Simulation summary

defect chalcopyrite zinc gallium telluride was studied in HSE06 with spin-orbit coupling where it matters, averaged at 300 K, over all directions, where its average effective mass of holes with the HSE06 hybrid functional equals 0.53 m0. BiNiO4 (I41md) was studied in r2SCAN+U+rVV10, where its bulk elastic modulus equals 153 GPa. Within r²SCAN, InAuLa (P-62m) is found to have a total magnetic moment per atom of 0.00 μB/atom. V4LiO10 (P1) was studied in r2SCAN+U, where its computed band-gap energy equals 0.83 eV. Within r²SCAN, V_N⁰ in InTi2N MAX phase (N-rich) is found to have a formation energy E_f of 4.78 eV. MgBi2Te4 (R-3m) was studied in vdW-DF-cx, where its area-normalized exfoliation energy equals 22.6 meV Å⁻², its isolated-layer ionization energy IE (work function if metallic) equals 5.275 eV, its net sheet magnetisation of a free-standing layer equals 0 μB per nm², its computed smallest direct bandgap minus fundamental bandgap of an isolated layer equals 0.26 eV and its computed bulk-to-monolayer band-gap widening equals 0.60 eV. Within r²SCAN, Ru2CsS2 (I4/mmm) is found to have an enthalpy of formation of -0.71 eV atom⁻¹. The (001) surface of Y9Sb5O5 (P4/n) was studied in r²SCAN, where its r2SCAN molecular adsorption energy of H2 equals -0.17 eV.